DFT results

Formula	System	Functional	Remark	Quadrupole coupling C_Q of ⁶⁷Zn [MHz]
a-InGaZnO₄ cooled at a rate of 270 × 10¹² K/s	Zn atom (bonded to 4 O; 2.86 Å from the defect) at an O vacancy (charge 0; the missing O was bonded to 2 In and 1 Ga; nearest metals Ga at 1.7 Å, In at 2.0 Å, In at 2.5 Å, Zn at 2.9 Å and In at 3.0 Å)	LAK on r²SCAN geometries	such values missed their lab check; a learned potential made the glass	24.6